| crystal | symmetry | case | functional | remark | result |
|---|---|---|---|---|---|
| CuV2O6 | P-1 | (110) surface, 12.8 Å film | EV93 | - | net spin moment 0.1 Bohr magnetons per atom |
| Cd6SSeTe4 | P3m1 | Sb-on-Te substitution (site 3 of 4), 1 of 12 replaced | optPBE-vdW | doubtful: the moment doesn't fit the electron count, so bands are partly filled on this k-mesh | net spin magnetisation per cell 0.554 μB; largest atomic spin magnetic moment 0.088 μB |
| SrCaSSe | R3m | - | r²SCAN+D4 | - | computed largest E_g near the Fermi energy 2.612 eV; computed E_gap (HOMO-LUMO) 2.612 eV |
| GaAl3B2As6 | P3m1 | Sn-on-As substitution (site 6 of 6), 1 of 18 replaced | SCAN+rVV10 | doubtful: it includes the strain energy of another functional's geometry | substitution energy E_sub 2.0 eV |